Task: estimate the HSE06 hybrid DFT result for a nearest-neighbor O$_\text{i}$–N$_\text{i}$ pair in diamond cubic Si (Fd-3m) (net spin 0 μB at charge +1 and 1 μB at charge 0) (remark: one charge is never the lowest (negative U); one vibration describes it poorly; such values missed their lab check).
Answer: Huang Rhys factor (charge +1, from the geometry of charge 0) 16, effective phonon energy (charge +1, along the +1/0 configuration coordinate) 49 meV, effective phonon energy (charge 0, along the +1/0 configuration coordinate) 23 meV and emission width at 0 K (hole capture at charge 0) 0.13 eV

Task: estimate the HSE06 hybrid DFT result for S on O's site in β-Ga2O3 (C2/m) (on the O site with 3 Ga neighbours at a mean 1.91 Å, net spin 0 μB at charge +2 and 1 μB at charge +1) (remark: a lower electronic state was found; one charge is never the lowest (negative U); one vibration describes it poorly; such values missed their lab check).
Answer: Huang Rhys factor (charge +2, from the geometry of charge +1) 42, effective phonon energy (charge +2, along the +2/+1 configuration coordinate) 63 meV and effective phonon energy (charge +1, along the +2/+1 configuration coordinate) 32 meV

Q: What does r2SCAN meta-GGA give for a nearest-neighbor V$_\text{Si}$–Sn$_\text{Si}$ pair in α-quartz SiO$_2$ (P3$_2$21) (net spin 0 μB at charge -2 and 1 μB at charge -3) (remark: the same atoms are lower as another defect; a lower electronic state was found; it has rearranged away from the named sites; one charge is never the lowest (negative U); an unsure charge correction; one vibration describes it poorly; from an extrapolated curve; such values missed their lab check)?
A: The Huang Rhys factor (charge -3, from the geometry of charge -2) is 46.

Q: What does DD-r2SCAN give for a nearest-neighbor F$_\text{i}$–V$_\text{Ga}$ pair in wurtzite GaN (net spin 0 μB at charge -2 and 1 μB at charge -3) (remark: a lower electronic state was found; one charge is never the lowest (negative U); one vibration describes it poorly; such values missed their lab check)?
A: The Huang Rhys factor (charge -2, from the geometry of charge -3) is 77, the effective phonon energy (charge -2, along the -2/-3 configuration coordinate) is 29 meV and the effective phonon energy (charge -3, along the -2/-3 configuration coordinate) is 33 meV.